| Crystal | Symmetry | System | Functional | Remark | Result |
|---|---|---|---|---|---|
| BaLaS2F | P4/nmm | (100) surface, 6.3 Å film | r²SCAN | - | E_vac − E_CBM 3.46 eV |
| AlAu₂Ba₆ | Fmmm, no. 69 | (100) slab, film thickness 11.4 Å | HSE | - | work function Φ 2.47 eV |
| CaCoC2O6 | R-3 | S substituting for O, 1 in 24 | r²SCAN | - | total magnetization of the cell 12 Bohr magnetons; highest spin magnetic moment among all atomic sites 2.672 Bohr magnetons |
| Al₇La₂Mg | P4̄m2, no. 115 | Pb_{Al} (site 2 of 5), 1 in every 28 substituted | GGA-PBEsol | - | substitution energy E_sub 0.90 eV |
| γ2-Al₈Mn₅ | - | Fe_{Mn} (next to 6 Al and 6 Mn), 1 in every 10 substituted | HSE | - | electronic DOS in a window of about ±0.4 eV centered on the Fermi energy 0.361 states/eV per atom; spin polarisation in the vicinity of the Fermi level -20.12 %; total magnetization of the cell 34.73 Bohr magnetons; highest spin magnetic moment among all atomic sites 4.030 Bohr magnetons |
| HgMg₂O₃ | C2/m, no. 12 | - | MACE-MPA-0+D3(BJ) (machine-learned potential) | doubtful: the cell and its end members may not have kept one structure | mixing energy relative to HgO and MgO in the P3221 structure 179.3 meV per atom |
| AuNiPd₂ | R3̄m, no. 166 | (101̄0) slab, film thickness 7.9 Å | HSE | - | calculated energy gap 0.00 eV |
| GaNi₄Zr₂Sb | P3̄m1, no. 164 | (101̄0) slab, film thickness 10.7 Å | HSE | - | work function Φ 3.48 eV |